Computed values

Within r2SCAN meta-GGA, N1 Sc3 Zr1 (R3m, no. 160) is found to have a modulus of rigidity of 52 GPa and a Young's modulus E of 131 GPa. Within r2SCAN+rVV10, against HSE06's band edges, indium replacing tin in Mg1 O6 Sn2 W1 (R3, no. 146) (remark: relaxed again to a c axis 12% shorter than its try's) is found to have an acceptor energy level EA measured from the top of the valence band of 0.43 eV and a depth of the defect's deepest level from the nearer band edge of 0.43 eV.